DFT results

Q: What does B3LYP-D4/C-PCM give for the first transition state in the aqueous cleavage of the Si-N bond of Si(NHSiH3)2(NH2)-NHSiH3 (a cluster model of silicon nitride) by water (3 further explicit waters, in pure water, associative path; at this point: Si-O forms)?
A: The interatomic distance r(Si-N) for the bond to the departing group is 1.708 angstrom, the magnitude of the unstable-mode frequency is 138 cm^-1, the r(Si–O, forming) is 2.495 angstrom and the angle between the forming bond and the leaving-group bond is 79 °.

Task: estimate the B3LYP-D4/C-PCM result for transition state 1 of the Si(NH$_2$)$_3$-N(SiH$_3$)$_2$ + OH⁻ reaction in water (Si-N cleavage, silicon nitride cluster model) (3 further explicit waters, etchant at 1 mol/L, associative path; at this point: Si-O forms).
Answer: interatomic distance r(Si-N) for the bond to the departing group 1.789 angstrom, magnitude of the unstable-mode frequency 141 cm^-1, r(Si–O, forming) 2.533 angstrom and angle between the forming bond and the leaving-group bond 177 °

Q: What does B3LYP-D4/C-PCM give for the third intermediate in the aqueous cleavage of the Si-N bond of Si(NH2)3-N(SiH3)2 (a cluster model of silicon nitride) by acid hydrolysis with H3O⁺ (3 further explicit waters, etchant at 1 mol/L, associative path; at this point: adduct)?
A: The interatomic distance r(Si-N) for the bond to the departing group is 1.816 angstrom.

Task: estimate the B3LYP-D4/C-PCM result for the second transition state for H$_2$SO$_4$-assisted hydrolysis of the Si–N bond in the silicon nitride cluster model Si(NHSiH$_3$)$_2$(OH)-NHSiH$_3$ in aqueous solution (3 further explicit waters, etchant at 1 mol/L, its parts already together, associative path; at this point: H transfer).
Answer: interatomic distance r(Si-N) for the bond to the departing group 1.990 angstrom and magnitude of the unstable-mode frequency 900 cm^-1